{"formula": "LiTaFe2Si2", "sg": "P-3m1", "xc": "r²SCAN with spin-orbit coupling", "electronic band gap (r2SCAN meta-GGA, SOC included) [eV]": 0.00}
{"formula": "CuSbTe2 (copper antimony ditelluride)", "sg": "P3m1", "xc": "r²SCAN with spin-orbit coupling", "electronic band gap (r2SCAN meta-GGA, SOC included) [eV]": 0.24}
{"formula": "GeSe (germanium(II) selenide)", "sg": "R-3m", "xc": "r²SCAN with spin-orbit coupling", "electronic band gap (r2SCAN meta-GGA, SOC included) [eV]": 0.18}